| compound | space group | case | functional | remark | result |
|---|---|---|---|---|---|
| beryllium zinc selenide (BeZn6Se7) | R3m | - | hybrid DFT (HSE06) | - | D_calc 5.077 g/cm^3; average nearest-neighbor distance 2.413 Å; lattice constant a 3.977 Å; lattice parameter c 68.35 Å; average distance from the Be site to its 4 nearest neighbors 2.343 Å |
| Co6Ta7 μ phase | - | external pressure of 1.5 GPa | DFT (PBEsol) | - | density of states N(E) averaged over approximately EF ± 0.4 eV 1.024 states/eV per atom |
| Ba6InAu | I4/mmm | - | hybrid DFT (HSE06) | - | theoretical energy band gap 0.0 eV |
| Pb4H6Cl10Si4 | P-1 | at 4.5 GPa | rVV10 | - | V/N 20 Å³/atom |
| cesium sodium samarium chloride (Cs2NaSmCl6) | Fm-3m | external pressure of 2 GPa | DFT (r2SCAN) | - | net spin moment 0.5 μB per atom |
| calcium gold mercury antimonide (Ca3Au2Hg2Sb4) | P-3m1 | - | SG4 | - | V/N 26 Å³/atom |
| diyttrium carbide electride | R-3m | +1.5% equibiaxial strain in (10-10) | SCAN | - | density of states N(E) averaged over approximately EF ± 0.2 eV 0.782 states/eV per atom; ⟨vF⟩ 2.273 10⁵ m/s |
| BaAl2HfO6 | P4/mmm | - | MACE-MPA-0 (machine-learned potential) | - | K0 180 GPa |
| platinum nickel arsenide (Pt5NiAs) | P4/mmm | - | optB88-vdW | doubtful: it includes the strain energy of another functional's geometry | formation energy per atom -0.1 eV per atom |
| yttrium zinc nitride (Y2ZnN) | Cmcm | - | DFT (r2SCAN) | - | theoretical energy band gap 0.0 eV |
| ZrPtGe2 | P4/nmm | - | MACE-MPA-0 (machine-learned potential) | - | Voigt–Reuss–Hill shear modulus 74.22 GPa; E_VRH 188.7 GPa; elastic modulus C11 230.2 GPa; elastic modulus C12 123.6 GPa; elastic modulus C13 95.20 GPa; elastic modulus C33 171.4 GPa |
| Al4B3As7 | Imm2 | - | DFT (PBEsol) | - | formation energy per atom -0.1 eV per atom |
| PtZrS3Se | Pm | - | HLE16 | - | electron band mass 0.66 m_e |
| M'-type lutetium tantalate | - | +2% equibiaxial strain in (100) | DFT (PBEsol) | - | electron band mass 1.93 m_e |
| nickel sulfide (Ni3S) | C2/m | strained +1.8% in shear between [010] and [100] | MACE-MPA-0 (machine-learned potential) | - | elastic strain energy 0.620 meV/atom; σ_shear 0.920 GPa |
| Ga4NP2As | P3m1 | - | hybrid DFT (HSE06) | doubtful: it includes the strain energy of another functional's geometry | formation energy per atom -0.3 eV per atom |
| Fe2Ba3GeO9 | P-3m1 | - | PBEsol+SOC | doubtful | density of states N(E) averaged over approximately EF ± 0.4 eV 0.232 states/eV per atom |
| niobium vanadium iodide (NbVI6) | P-31m | - | MS0 | doubtful: it includes the strain energy of another functional's geometry | formation energy per atom -0.7 eV per atom |
| NbOBrI2 | C2/m | external pressure of 4 GPa | rev-vdW-DF2 | - | V/N 26 Å³/atom |
| CuAg2PO4 | P1 | uniaxial strain ∥ [001]: -1.6% | DFT (PBEsol) | - | electron band mass 1.07 m_e |
| Ni4IrCu2 | C2/m | - | DFT (PBEsol) | - | V/N 11 Å³/atom |
| calcium selenide (CaSe2) | C2/c | - | r²SCAN-L | - | V/N 26 Å³/atom |
| AgCs2SiBr5Cl | I4mm | - | PET-OMAD-S (machine-learned potential) | - | elastic modulus C44 11.22 GPa; ν (Hill average) 0.314; polycrystalline longitudinal sound velocity 3.080 km/s; transverse sound velocity vt of the polycrystalline aggregate 1.603 km/s; elastic-constant Debye temperature TD 172.8 K |
| Mn2Hg2STe3 | Pmmm | - | MACE-MPA-0 (machine-learned potential) | - | V/N 26 Å³/atom |
| Mn4Fe2GaSn intermetallic | Pmmm | - | PBEsol+DMFT | - | largest long-lived d-shell local moment in the paramagnetic state 2.562 Bohr magnetons; max. instantaneous d moment 2.987 Bohr magnetons |
| gold silver antimonide (Au5AgSb) | P4/mmm | - | PET-OMat-S (machine-learned potential) | without LO-TO splitting | highest Γ-point phonon frequency 133 cm^-1 |
| hafnium tin oxide (Hf2SnO) | Fdd2 | external pressure of 4 GPa | DFT (r2SCAN) | - | density of states N(E) averaged over approximately EF ± 0.2 eV 0.229 states/eV per atom |
| HfAg2Ba2Se4S | Cm | - | DFT (r2SCAN) | doubtful: it includes the strain energy of another functional's geometry | formation energy per atom -1.5 eV per atom |
| C24H15F6O8SbS8 | P-1 | - | HSE06+D3 | - | theoretical smallest valence-to-conduction band gap at the same k-point 0.361 eV |
| HfFe5 intermetallic | F-43m | -1% equibiaxial strain in (001) | WC | - | density of states N(E) averaged over approximately EF ± 0.2 eV 0.993 states/eV per atom; spin polarisation near the Fermi level -26.85 %; highest spin magnetic moment among all atomic sites 2.711 Bohr magnetons |
| chromium tantalum molybdenum carbide (Cr2TaMoC4) | Pmm2 | Pmm2 chemical order, 67% hetero-pairs | DFT (r2SCAN) | - | V/N 10 Å³/atom |
| CdHf4C2As | P-6m2 | - | DFT-LDA | - | density of states N(E) averaged over approximately EF ± 0.2 eV 0.530 states/eV per atom |